Computed values

crystal & theory & shortest distance across the interface [Å] & interfacial dipole [eV] \\
\hline
hexagonal Co (10$\bar{1}$1)/tetragonal Cu$_2$HgSiTe$_4$ (110) stack & r²SCAN+rVV10 & 2.45 & 0.03 \\
orthorhombic Hf$_3$AlN (001)/rhombohedral CdCl$_2$ (0001) stack & r²SCAN+rVV10 & 2.58 & -0.91 \\
Pnnm CrB4(101) on Fm-3m BaSe(100) & r²SCAN+rVV10 & 2.15 & 2.28 \\
cubic Nb$_3$Sn (110)/cubic SiC$_2$N$_4$ (110) stack & r²SCAN+rVV10 & 2.00 & -0.06 \\
P4/mmm SrNb4O6(001) on F-43m CdTe(100) & r²SCAN+rVV10 & 2.55 & -2.34 \\
cubic HfN (100)/orthorhombic BaCl$_2$ (100) stack & r²SCAN+rVV10 & 2.68 & -0.81 \\
orthorhombic YGe$_3$ (010)/rock-salt LiH (100) stack & r²SCAN+rVV10 & 2.40 & 0.96 \\
cubic NbC (100)/rhombohedral InGaZnO$_4$ (11$\bar{2}$0) stack & r²SCAN+rVV10 & 2.07 & -0.56 \\
orthorhombic ScGe (111)/GaSe (0001) [P6$_3$/mmc] stack & r²SCAN+rVV10 & 2.89 & 0.17 \\
monoclinic Co$_2$Al$_9$ (101)/rhombohedral InSe (0001) stack & r²SCAN+rVV10 & 2.28 & -0.91 \\
tetragonal TiAl (110)/tetragonal Ba$_2$SnO$_4$ (001) stack & r²SCAN+rVV10 & 1.85 & 3.41 \\
trigonal PtSe$_2$ (0001)/monoclinic Y$_2$SiO$_5$ (20$\bar{1}$) stack & r²SCAN+rVV10 & 2.75 & -0.02 \\